{"formula": "β-Si3N4", "sg": "P63/m", "case": "O on N's site, on the N site with 3 Si neighbours at a mean 1.73 Å, net spin 0 μB at charge +1 and 1 μB at charge 0", "xc": "r2SCAN", "remark": "one charge is never the lowest (negative U); one vibration describes it poorly; such values missed their lab check", "Huang Rhys factor (charge +1, from the geometry of charge 0)": 43, "effective phonon energy (charge +1, along the +1/0 configuration coordinate) [meV]": 59, "effective phonon energy (charge 0, along the +1/0 configuration coordinate) [meV]": 40, "emission width at 0 K (hole capture at charge 0) [eV]": 0.54}
{"formula": "monoclinic HfO2", "sg": "P21/c", "case": "Se on O's site, on the O site with 4 Hf neighbours at a mean 2.20 Å, net spin 0 μB at charge +6 and 1 μB at charge +5, in a metastable form at charge +6", "xc": "HSE06", "remark": "it has rearranged away from the named sites; one charge is never the lowest (negative U); an unsure charge correction; one vibration describes it poorly; such values missed their lab check", "Huang Rhys factor (charge +6, from the geometry of charge +5)": 75, "effective phonon energy (charge +6, along the +6/+5 configuration coordinate) [meV]": 21, "Huang Rhys factor (charge +5, from the geometry of charge +6)": 160, "effective phonon energy (charge +5, along the +6/+5 configuration coordinate) [meV]": 18}
{"formula": "alpha-quartz SiO2", "sg": "P3221", "case": "Fe in an interstitial position (Fe_i), M_tot = 3 μ_B at q = -1, M_tot = 2 μ_B at q = -2, metastable state at q = -2", "xc": "HSE06", "remark": "one vibration describes it poorly; from an extrapolated curve; such values missed their lab check", "Huang Rhys factor (charge -2, from the geometry of charge -1)": 87}
{"formula": "InGaZnO4", "sg": "P2/m", "case": "missing O atom next to Hf incorporated on the In sublattice (v_O–Hf_In), in the cation-ordered cell, at the In site with 6 O nearest neighbours (average bond 2.19 Å) and the O site with 3 In and 1 Zn nearest neighbours (average bond 2.12 Å), spin moment 1 μB for charge +2 and 0 μB for charge +1, with the charge-+2 state metastable", "xc": "HISS", "remark": "one charge is never the lowest (negative U); the pair isn't bound at some charges; one vibration describes it poorly; such values missed their lab check", "Huang Rhys factor (charge +2, from the geometry of charge +1)": 65, "effective phonon energy (charge +2, along the +2/+1 configuration coordinate) [meV]": 19, "Huang Rhys factor (charge +1, from the geometry of charge +2)": 49, "effective phonon energy (charge +1, along the +2/+1 configuration coordinate) [meV]": 19, "emission width at 0 K (hole capture at charge +1) [eV]": 0.45}